Calculated properties

crystal & symmetry & case & theory & remark & CBM effective mass [m0] \\
\hline
GeBi2Te4 & R-3m & -1.2% uniaxial strain along [11-20] & r2SCAN+rVV10 & - & 0.12 \\
Al1 Ga1 In2 O6 & Cm & (010) plane strained biaxially by -0.5% & r²SCAN & - & 0.26 \\
AuCuBi2O2Se2 & P-4m2 & - & r²SCAN & - & 0.20 \\
CdMgSeTe & R3m & - & DFT-LDA & - & 0.12 \\
Ca1 N1 O2 Ta1 & P4/mmm & - & r²SCAN & - & 0.40 \\
K1 Rh1 S2 & R3m & - & r2SCAN+rVV10 & - & 0.44 \\
Al1 Ca3 F1 O4 & I4/mcm & - & GGA-PBEsol & - & 0.44 \\
BeCd6Te7 & R3 & - & DFT-LDA & - & 0.06 \\
Ni1 S1 Si1 & Pca2$_1$ & lattice fixed to that of PtSiS & MS-B86bl & doubtful & 0.26 \\
C1 I2 O1 S1 & P2$_1$/c & - & rMS-RPBEl & doubtful & 0.78 \\
Ca4 Na1 O12 Ta3 & Im-3m & - & vdW-DF2 & - & 0.73 \\
C8H8O2Se2 & P-1 & on the lattice of C8H8O2S2 & rVV10 & - & 1.21 \\
F6 Tl1 V1 & R-3 & - & GGA-PBEsol & doubtful & 3.50 \\
AuFeFBr3 & P1 & - & r2SCAN+D3(BJ) & doubtful & 6.15 \\
C4H5BrClN3 & P-1 & at 1.5 GPa & rVV10 & doubtful & 4.21 \\
ZrPt2Se6 & C2/m & +2.4% biaxial strain in the (001) plane & r2SCAN+D3(BJ) & - & 0.68 \\
K3MnO4 & I-42m & - & TM & - & 2.34 \\
Hf2 Lu1 Nb1 O8 & I-4m2 & - & r²SCAN & doubtful: two programs disagree under PBEsol & 1.14 \\
C$_{14}$H$_4$S$_{12}$ & P-1 & (010) plane strained biaxially by +2.4% & r2SCAN+D3(BJ) & - & 2.57 \\
MgCd3Se3Te & Amm2 & on the lattice of MgZn3Se3Te & HSE & doubtful: a control may not isolate what it is meant to, or may not be quite as described & 0.16 \\
As1 In7 Sb6 & I-4m2 & - & HSE & doubtful: the gap is so narrow that the bands may be inverted & 0.01 \\
Cs1 I6 Ta1 & C2/m & - & mBEEF & - & 1.42 \\
Ba4 Bi2 S1 & I4/mmm & - & r²SCAN & - & 0.30 \\
Pb2ScBiO6 & R-3 & +0.75% uniaxial strain along [0001] & GGA-PBEsol & - & 0.54 \\